With BLYP, we obtain for Ni2YCa in P4/mmm (remark: doubtful: it includes the strain energy of another functional's geometry) a formation energy per atom of -0.33 eV atom⁻¹. Calculations on ordered Ga0.8Al0.2Sb0.6As0.4 in Imm2 with vdW-DF3-opt2 (remark: doubtful: it includes the strain energy of another functional's geometry) yield a formation energy per atom of -0.20 eV atom⁻¹. With optB86b-vdW, we obtain for La6Zn4AlGa in I4/mmm (remark: doubtful: it includes the strain energy of another functional's geometry) a formation energy per atom of -0.37 eV atom⁻¹. Calculations on GaAu2CaGe in I4mm with PBEsol yield a formation energy per atom of -0.52 eV atom⁻¹. Calculations on AlPt2Lu2 in Immm with HSE06 yield a formation energy per atom of -1.30 eV atom⁻¹. With PET-MAD-S 1.6 (machine-learned potential), we obtain for YBa in P6_3/mmc a formation energy per atom of 0.29 eV atom⁻¹. With PET-OMat-S (machine-learned potential), we obtain for In3PAsSb in C222 a formation energy per atom of -0.16 eV atom⁻¹. With PBEsol, we obtain for Zn2GeTe4 in I-42m a formation energy per atom of -0.21 eV atom⁻¹. Calculations on Cd3Zn3Se2Te4 in P3m1 with PBEsol yield a formation energy per atom of -0.41 eV atom⁻¹. Calculations on AlInTiSc in I4/mmm with PBEsol yield a formation energy per atom of -0.36 eV atom⁻¹. Calculations on lithium antimonide in Fm-3m with RPA@r2SCAN (remark: doubtful: it includes the strain energy of another functional's geometry) yield a formation energy per atom of -0.74 eV atom⁻¹. With SevenNet-l3i5 (machine-learned potential), we obtain for MgLa2SiO6 in R-3 a formation energy per atom of -3.13 eV atom⁻¹. With HSE06, we obtain for Hg3Se2Te in Imm2 a formation energy per atom of -0.29 eV atom⁻¹. With SevenNet-l3i5+D3(BJ) (machine-learned potential), we obtain for calcium hexafluorotitanate in Fm-3m a formation energy per atom of -3.68 eV atom⁻¹. Calculations on Ni2Nb in I4/mmm with MS2 (remark: doubtful: it includes the strain energy of another functional's geometry) yield a formation energy per atom of -0.21 eV atom⁻¹. With PBEsol, we obtain for CdZnSeTe in P3m1 a formation energy per atom of -0.46 eV atom⁻¹. With r²SCAN, we obtain for antiperovskite Mn3InN in Pm-3m a formation energy per atom of -0.29 eV atom⁻¹. Calculations on ZrTeS4 in C2/m with rVV10 yield a formation energy per atom of -0.86 eV atom⁻¹. Calculations on indium oxyfluoride in P2_1/c with PBEsol yield a formation energy per atom of -2.01 eV atom⁻¹. With r2SCAN+rVV10, we obtain for Ge2As2S2Te3 in R3m a formation energy per atom of -0.03 eV atom⁻¹. Calculations on Hg2CdSe3 in Cmc2_1 with r2SCAN+D4 yield a formation energy per atom of -0.40 eV atom⁻¹. With LDA, we obtain for ordered Ba0.5Sr0.5AgZn in P-3m1 a formation energy per atom of -0.24 eV atom⁻¹. Calculations on Zr4Ga3Si5 in Cm with r2SCAN+SOC (remark: doubtful: it includes the strain energy of another functional's geometry) yield a formation energy per atom of -0.61 eV atom⁻¹. Calculations on Ge4MgSSe4 in R3m with PBEsol yield a formation energy per atom of -0.45 eV atom⁻¹. Calculations on ZnAg2Sc in Fm-3m with PET-OMAD-S (machine-learned potential) yield a formation energy per atom of -0.25 eV atom⁻¹. Calculations on TiHfSb in I4/mmm with vdW-DF3-opt2 yield a formation energy per atom of -0.39 eV atom⁻¹. Calculations on InRh4ZrMg2 in P4/mmm with rVV10 yield a formation energy per atom of -0.69 eV atom⁻¹. Calculations on NbHf2C2 in R-3m with r²SCAN yield a formation energy per atom of -0.82 eV atom⁻¹. Calculations on Zn3CuSc2 in R-3m with PBEsol yield a formation energy per atom of -0.34 eV atom⁻¹. With PBEsol, we obtain for PbIr2Sc in Fm-3m a formation energy per atom of -0.24 eV atom⁻¹. Calculations on ordered Lu2P0.5As0.5Bi in P2/m with PET-OMat-S (machine-learned potential) yield a formation energy per atom of -1.08 eV atom⁻¹. Calculations on In2ZnLaMg in I4mm with HSE06 yield a formation energy per atom of -0.41 eV atom⁻¹.